* Cu3 S3 Te1 V1 in R3m: DFT (r2SCAN) elastic stiffness constant C11 76.5 GPa, elastic stiffness constant C12 24.2 GPa, elastic stiffness constant C13 31.7 GPa, elastic stiffness constant C33 76.5 GPa, elastic stiffness constant C44 32.6 GPa, elastic stiffness constant C14 3.6 GPa
* HgZnTe2 in Pmc21: r2SCAN+rVV10 and r2SCAN elastic stiffness constant C11 70.6 GPa, elastic stiffness constant C12 37.6 GPa, elastic stiffness constant C13 28.6 GPa, elastic stiffness constant C22 72.5 GPa, elastic stiffness constant C23 30.2 GPa, elastic stiffness constant C33 89.8 GPa